Calculated properties

According to r2SCAN+rVV10, Cd2SnGeBr8 (P-1) has a mean distance from Sn to its 6 nearest neighbours of 2.957 Å.

At the r2SCAN meta-GGA level, TiSn$_3$O$_8$ (Immm) shows a mean distance from Sn to its 6 nearest neighbours of 2.060 Å.

According to r2SCAN meta-GGA, Sr$_4$TiSnO$_8$ (C2/m) has a mean distance from Sn to its 6 nearest neighbours of 2.041 Å and a mean distance from Ti to its 6 nearest neighbours of 1.958 Å.

At the r2SCAN+rVV10 level, ZrSnPtS$_4$Se$_2$ (Cm) shows a mean distance from Sn to its 6 nearest neighbours of 2.634 Å and a mean distance from Pt to its 6 nearest neighbours of 2.449 Å.

According to r2SCAN+D3(BJ), TiSn2S2Se4 (C2/m) has a mean distance from Sn to its 6 nearest neighbours of 2.628 Å.

At the r2SCAN+D3(BJ) level, Ta$_2$HfSnSe$_8$ (C2/m) shows a mean distance from Sn to its 6 nearest neighbours of 2.742 Å and a mean distance from Hf to its 6 nearest neighbours of 2.672 Å.

At the r2SCAN+D3(BJ) level, TiZrSnS$_2$Se$_4$ (Cm) shows a mean distance from Sn to its 6 nearest neighbours of 2.634 Å and a mean distance from Zr to its 6 nearest neighbours of 2.623 Å.

At the r2SCAN+D3(BJ) level, Sn$_2$TiSe$_6$ (C2/m) shows a mean distance from Sn to its 6 nearest neighbours of 2.696 Å.